Computed values

## zinc metastannate (ZnSnO3) (space group R32, No. 155)
PBEsol results
hole effective mass (harmonic mean over directions): 1.654 mₑ

## Al6 As3 P1 Sb2 (space group P3m1, No. 156), under 2 GPa pressure
optB88-vdW results
hole effective mass (harmonic mean over directions): 0.283 mₑ

## Be1 Cd1 S1 Se1 (space group R3m, No. 160)
GLLB-SC results
hole effective mass (harmonic mean over directions): 0.453 mₑ

## Al1 As7 Ga6 (space group R3m, No. 160), under uniaxial strain of -3% in the [1-100] direction
PBEsol results
hole effective mass (harmonic mean over directions): 0.086 mₑ
strain energy per atom: 7.411 meV/atom
tension-positive uniaxial stress: -3.371 GPa

## Re1 Te4 V1, two-dimensional structure
LDA results
hole effective mass (harmonic mean over directions): 1.275 mₑ

## cubic double perovskite Ba2BiTaO6, under uniaxial strain of +1% in the [111] direction
r2SCAN results
remark: doubtful
hole effective mass (harmonic mean over directions): 0.360 mₑ

## C6 Hf1 Si5 (space group P3m1, No. 156)
PBE results
hole effective mass (harmonic mean over directions): 0.766 mₑ

## Cl1 Cu1 F1 H1 (space group R3m, No. 160), +2% (0001) biaxial strain, out-of-plane dimension fixed
PBE+D3(BJ) results
remark: doubtful
hole effective mass (harmonic mean over directions): 0.873 mₑ

## monoclinic zirconia (space group P21/c, No. 14), +1.6% (010) biaxial strain, out-of-plane dimension fixed
rev-vdW-DF2 results
remark: doubtful
hole effective mass (harmonic mean over directions): 2.551 mₑ

## PbSi7C8 (space group P3m1)
r2SCAN results
hole effective mass (harmonic mean over directions): 0.639 mₑ

## β-silicon tetrabromide, under uniaxial strain of -0.75% in the [001] direction
r²SCAN+rVV10 results
hole effective mass (harmonic mean over directions): 2.604 mₑ

## As3 Ga8 P5 (space group Pm, No. 6)
LDA results
hole effective mass (harmonic mean over directions): 0.141 mₑ